First-principles data

Within r²SCAN, the (113) surface of RbAu3Sn4 in P4/mmm is found to have a work function φ of 3.52 eV.
the Ge₂SiS₆ (011) surface in Ibam, No. 72 was studied in r²SCAN, where its surface energy σ equals 0.30 J m-2.
Within r2SCANh, Li₂TiV₂O₆ in C2/m, No. 12 is found to have a formation energy per atom of -2.83 eV per atom.
Within r²SCAN, the (010) surface of Fe2Co3Al in Cmmm is found to have a surface energy σ of 2.41 J m-2.